Task: estimate the DFT-r2SCAN result for a neutral O vacancy in Lu3ScO6 (space group R-3) (site 18f at 0.03 0.21 0.4, O-rich).
Answer: E<sub>f</sub> 6.99 eV

Q: What does DFT-r2SCAN give for a neutral Sc vacancy in Sc4TaRh5 (space group P4/mmm) (site 2g at 0 0 0.2, Sc-rich)?
A: The E<sub>f</sub> is 2.69 eV.

Task: estimate the r2SCAN+rVV10 result for a neutral Ge-site vacancy (V<sub>Ge</sub>) in HfGeTe (space group No. 129) (Ge-rich chemical potentials).
Answer: E<sub>f</sub> 1.94 eV

Task: estimate the DFT-r2SCAN result for a neutral Y vacancy in Y3ScRh8 (space group R3m) (site 3a at 0 0 0.5, Y-rich).
Answer: E<sub>f</sub> 2.71 eV

Q: What does DFT-r2SCAN give for a neutral Rh-site vacancy (V<sub>Rh</sub>) in NiRhP (space group No. 129) (Rh-rich chemical potentials)?
A: The E<sub>f</sub> is 1.32 eV.

Task: estimate the DFT-r2SCAN result for a neutral Y-site vacancy (V<sub>Y</sub>) in Y<sub>6</sub>WO<sub>12</sub> (space group No. 148) (Y-rich chemical potentials).
Answer: E<sub>f</sub> 13.26 eV

Task: estimate the DFT-r2SCAN result for a neutral O-site vacancy (V<sub>O</sub>) in rutile-type RuO<sub>2</sub> (O-rich chemical potentials).
Answer: E<sub>f</sub> 3.95 eV

Task: estimate the DFT-r2SCAN result for a neutral B-site vacancy (V<sub>B</sub>) in Ni<sub>2</sub>B (space group No. 140) (B-rich chemical potentials).
Answer: E<sub>f</sub> 1.35 eV

Task: estimate the r2SCAN+rVV10 result for a neutral W vacancy in W2SeS3 (space group P-6m2) (site 1b at 0 0 0.5, W-rich).
Answer: E<sub>f</sub> 5.53 eV

Q: What does DFT-r2SCAN give for a neutral S-site vacancy (V<sub>S</sub>) in IrS<sub>2</sub> (space group No. 62) (S-rich growth conditions, 4c site at fractional coordinates (0.49, 0.25, 0.72))?
A: The E<sub>f</sub> is 2.36 eV.

Q: What does r2SCAN+rVV10 give for a neutral In-site vacancy (V<sub>In</sub>) in tetragonal AgInSe<sub>2</sub> (In-rich chemical potentials)?
A: The E<sub>f</sub> is 3.80 eV.

Q: What does DFT-r2SCAN give for a neutral O vacancy in HfTi3O8 (space group P-1) (site 2i at 0.44 0.14 0.59, O-rich)?
A: The E<sub>f</sub> is 4.77 eV.

Q: What does DFT-r2SCAN give for a neutral Th-site vacancy (V<sub>Th</sub>) in ThAgIn (space group No. 194) (Th-rich chemical potentials)?
A: The E<sub>f</sub> is 1.75 eV.

Task: estimate the r2SCAN+rVV10 result for a neutral O vacancy in C20H20F6O4PS12 (space group P-1) (site 2i at 0.24 0.56 0.17, O-rich).
Answer: E<sub>f</sub> 1.41 eV

Task: estimate the DFT-r2SCAN result for a neutral In-site vacancy (V<sub>In</sub>) in LaNi<sub>2</sub>In (space group No. 51) (In-rich chemical potentials).
Answer: E<sub>f</sub> 1.82 eV

Task: estimate the DFT-r2SCAN result for a neutral Mn-site vacancy (V<sub>Mn</sub>) in wurtzite-stannite Cu<sub>2</sub>MnSiSe<sub>4</sub> (Mn-rich chemical potentials).
Answer: E<sub>f</sub> 1.86 eV

Q: What does r2SCAN+U give for a neutral Cr-site vacancy (V<sub>Cr</sub>) in LaCrTeO<sub>6</sub> (space group No. 163) (Cr-rich chemical potentials)?
A: The E<sub>f</sub> is 8.67 eV.

Task: estimate the r2SCAN+rVV10 result for a neutral Sb vacancy in Al4SbAs3 (space group P-43m) (Sb-rich).
Answer: E<sub>f</sub> 3.83 eV

Q: What does DFT-r2SCAN give for a neutral Ag-site vacancy (V<sub>Ag</sub>) in Zr<sub>5</sub>AgPb<sub>3</sub> (space group No. 193) (Ag-rich chemical potentials)?
A: The E<sub>f</sub> is 0.45 eV.

Q: What does DFT-r2SCAN give for a neutral Pu-site vacancy (V<sub>Pu</sub>) in Pu<sub>4</sub>Fe<sub>3</sub>Al<sub>16</sub> (space group No. 123) (Pu-rich chemical potentials)?
A: The E<sub>f</sub> is 3.17 eV.

Task: estimate the r2SCAN+U result for a neutral Mg vacancy in SrMgNiF6 (space group P-31c) (Mg-rich).
Answer: E<sub>f</sub> 11.08 eV

Q: What does DFT-r2SCAN give for a neutral Y-site vacancy (V<sub>Y</sub>) in perovskite YGaO<sub>3</sub> (Y-rich chemical potentials)?
A: The E<sub>f</sub> is 13.66 eV.

Q: What does DFT-r2SCAN give for a neutral S-site vacancy (V<sub>S</sub>) in AgS<sub>2</sub>O<sub>6</sub>F<sub>2</sub> (space group No. 14) (in the sulfur-rich limit, 4e position at fractional coordinates 0.15, 0.22, 0.33)?
A: The E<sub>f</sub> is 7.66 eV.

Task: estimate the DFT-r2SCAN result for a neutral Si-site vacancy (V<sub>Si</sub>) in DyOs<sub>2</sub>Si<sub>2</sub> (space group No. 139) (Si-rich chemical potentials).
Answer: E<sub>f</sub> 4.59 eV

Task: estimate the DFT-r2SCAN result for a neutral Ni-site vacancy (V<sub>Ni</sub>) in Hf<sub>3</sub>Ni<sub>4</sub>Ge<sub>4</sub> (space group No. 71) (Ni-rich chemical potentials).
Answer: E<sub>f</sub> 1.27 eV

Task: estimate the DFT-r2SCAN result for a neutral As-site vacancy (V<sub>As</sub>) in ThCr2Si2-type BaRu<sub>2</sub>As<sub>2</sub> (space group No. 139) (As-rich chemical potentials).
Answer: E<sub>f</sub> 4.61 eV

Q: What does DFT-r2SCAN give for a neutral Ti-site vacancy (V<sub>Ti</sub>) in FeB-type TiSi (Ti-rich chemical potentials)?
A: The E<sub>f</sub> is 3.43 eV.

Q: What does DFT-r2SCAN give for a neutral B-site vacancy (V<sub>B</sub>) in Ba<sub>7</sub>Ir<sub>12</sub>B<sub>12</sub> (space group No. 166) (Wyckoff site 18f, x = 0.44, y = 0, z = 0, B-rich chemical potential)?
A: The E<sub>f</sub> is 2.00 eV.

Q: What does DFT-r2SCAN give for a neutral Ge-site vacancy (V<sub>Ge</sub>) in Zr<sub>3</sub>Cu<sub>4</sub>Ge<sub>2</sub> (space group No. 189) (Ge-rich chemical potentials)?
A: The E<sub>f</sub> is 3.47 eV.

Task: estimate the DFT-r2SCAN result for a neutral N-site vacancy (V<sub>N</sub>) in Mg<sub>3</sub>MoN<sub>4</sub> (space group No. 31) (Wyckoff 2a, (x, y, z) = (0, 0.83, 0.14), N-rich chemical potentials).
Answer: E<sub>f</sub> 3.70 eV

Task: estimate the DFT-r2SCAN result for a neutral Ni-site vacancy (V<sub>Ni</sub>) in Ba<sub>2</sub>NiSi<sub>3</sub> (space group No. 189) (Wyckoff 1a, (x, y, z) = (0, 0, 0), Ni-rich chemical potentials).
Answer: E<sub>f</sub> 1.66 eV

Task: estimate the r2SCAN+U result for a neutral vanadium-site vacancy (v<sub>V</sub>) in Mn<sub>2</sub>VF<sub>6</sub> (space group No. 136) (V-rich chemical potentials).
Answer: E<sub>f</sub> 2.83 eV